Simulation summary

When Sr3WO6 (P21/c, no. 14) is calculated with r2SCAN, the static dielectric constant is 20.5.
When KYS2 (R-3m, no. 166) is calculated with r2SCAN, the static dielectric constant is 10.9.
We ran r2SCAN+rVV10 on SrLaBr5 (P21/m, no. 11) and found that its static dielectric constant is 7.0.
We ran r2SCAN+rVV10 on HgGaBSe4 (Pc, no. 7) and found that its static dielectric constant is 12.0.
When KNa(IO3)2 (Pc, no. 7) is calculated with r2SCAN, the static dielectric constant is 7.5.
We ran HSE06 on LiAuTe (Cmcm) and found that its static dielectric constant is 10.5.
We ran r2SCAN+rVV10 on Ga2Te5 (I4/m) and found that its static dielectric constant is 21.9.
We ran r2SCAN on Sr2HfZrO6 (P21/c, no. 14) and found that its static dielectric constant is 32.1.
We ran HSE06 on K2NbSbO6 (I4/mmm) and found that its static dielectric constant is 39.7.
When SrBrCl (P4/nmm) is calculated with PBEsol, the static dielectric constant is 16.3.
We ran r2SCAN+rVV10 on orthorhombic Sr2Si (Pnma, no. 62) and found that its static dielectric constant is 24.3.
When ThGeP2N6 (P1) is calculated with r2SCAN, the static dielectric constant is 22.8.
When LuCuO2 (R-3m, no. 166) is calculated with r2SCAN, the static dielectric constant is 10.5.
We ran r2SCAN on NaZn4AsTe3 (P63mc) and found that its static dielectric constant is 12.8.
We ran r2SCAN on RbBe2F5 (P321, no. 150) and found that its static dielectric constant is 4.6.
We ran r2SCAN on NaICl4 (I4/mcm, no. 140) and found that its static dielectric constant is 12.8.